formula & system & theory & remark & ¹⁷O quadrupolar coupling constant C_Q [MHz] & η_Q \\
\hline
amorphous multicomponent oxide with In, Ga and Zn cations in a mole ratio of 3:1:1 & O atom (bonded to 1 In and 2 Ga; 2.67 Å from the defect) at an O vacancy holding one H (charge +1; as H on metal; the missing O was bonded to 3 In and 1 Zn; nearest metals In at 2.1 Å, In at 2.2 Å, Zn at 2.2 Å, In at 2.4 Å and Ga at 2.9 Å) & DFT (r2SCAN) & such values missed their lab check; a learned potential made the glass & 4.85 & 0.45 \\